crystal & symmetry & system & method & remark & result \\
\hline
tetragonal hafnium silicate (HfSiO4) & I41/amd, No. 141 & hafnium-site nickel (Ni(Hf)), charge -1, spin 3/2, about Cs symmetry, nucleus: Hf with 8 O at 2.10 to 2.29 Å, 3.5 Å from the atom with the most spin, mean of 2 alike & HSE & hardly checked against measurements for such a metal; the isotropic part lacks core polarization & principal ¹⁷⁷Hf hyperfine value (smallest in size) -2.31 MHz; principal ¹⁷⁷Hf hyperfine value (middle in size) -2.68 MHz; principal ¹⁷⁷Hf hyperfine value (largest in size) -2.83 MHz \\
alpha-quartz germanium dioxide & - & interstitial hydrogen complexed with germanium-site hafnium (H(i)–Hf(Ge)), charge 0, spin 1/2, about C1 symmetry, nucleus: O with 2 Ge at 1.73 to 1.76 Å, 1.76 Å from the atom with the most spin & PBEsol on HSE06 geometries & this charge is never the stable one & isotropic ¹⁷O hyperfine coupling a -33.7 MHz; axial ¹⁷O hyperfine coupling b (A∥ = a + 2b) -8.98 MHz; quadrupole coupling eQVzz/h of ¹⁷O -7.24 MHz; net spin on the atom (in its Voronoi cell) 0.056 electrons \\
H_i defect in amorphous In-Sn oxide, cation ratio In:Sn = 5:1 & - & N = 155 atoms, sample 5 & r2SCAN + transition-state theory & a learned potential made the glass; not checked against measurements & ratio of the proton's diffusivity to the deuteron's (at 100 °C) 1.8; ratio of the proton's diffusivity to the deuteron's (at 200 °C) 1.7; ratio of the proton's diffusivity to the deuteron's (at 300 °C) 1.6; ratio of the proton's diffusivity to the deuteron's (at 400 °C) 1.6 \\
amorphous SiO2 on amorphous InGaZnO4 (model 2) & - & O vacancy with added F (charge +1; 0.5 Å into the amorphous SiO2 from the interface; nearest its centre are F at 0.0 Å, Si at 1.6 Å and In at 2.3 Å) in a stack & PBEsol on HSE06 geometries & atoms' shifts narrowly missed their lab check; one small model of the interface; includes a wider rearrangement of the stack & initial-state O 1s binding-energy shift caused by the defect (one atom 3.1 Å from the defect's centre, the lower in value of 2 sorts there) -0.93 eV; initial-state O 1s binding-energy shift caused by the defect (one atom 3.1 Å from the defect's centre, the higher in value of 2 sorts there) 0.73 eV; initial-state O 1s binding-energy shift caused by the defect (one atom 3.2 Å from the defect's centre) 0.37 eV; initial-state Si 2p binding-energy shift caused by the defect (one atom 3.2 Å from the defect's centre) 0.56 eV; initial-state O 1s binding-energy shift caused by the defect (one atom 3.3 Å from the defect's centre) 0.45 eV; initial-state Si 2p binding-energy shift caused by the defect (one atom 3.3 Å from the defect's centre) -0.11 eV \\